First-principles data

Formula; System; Functional; Remark; Result
V_Ga-H complex near the interface of Al₂O₃ on GaN(0001); interface 1 (Al₂O₃ on Ga-polar GaN(0001)), 3.4 Å into the GaN; HSE06; "one site in one model; the defect moves or rebonds away from this site; includes a wider rearrangement of the stack; this method missed its lab check"; "transition level above valence band of GaN (+4/+3) 0.69 eV; transition level above valence band of GaN (+3/-1) 1.61 eV"
N vacancy plus H close to the interface between SiO₂ and a polar face of GaN; interface 1 (SiO₂ on Ga-polar GaN(0001)), 1.3 Å into the GaN; HISS; "one site in one model; a metastable level in HSE06; includes a wider rearrangement of the stack; its depth differs with its charge; the same calculation in HSE06 missed its lab check"; "transition level above valence band of GaN (+2/+1) 3.20 eV; transition level above valence band of GaN (+1/0) 1.77 eV"
Si on Ga's site with added H near the interface of Al2SiO5 on GaN(0001); 3.5 Å into the GaN from interface 1, the Ga face, (0001), of GaN against Al2SiO5; r2SCAN; "one site in one model; a metastable level in HSE06; the passivant doesn't stay bonded at the defect; the same calculation in HSE06 missed its lab check"; transition level above valence band of GaN (+1/0) 0.79 eV
H interstitial near Si₃N₄ on both polar faces of GaN; within GaN at 2.3 Å from interface 1, formed by its Ga face (0001) and Si₃N₄, bonding changes from 1 N at charge +1 to 2 Ga at charge -1; HISS; "one site in one model; the same calculation in HSE06 missed its lab check"; transition level above valence band of GaN (+1/-1) 3.30 eV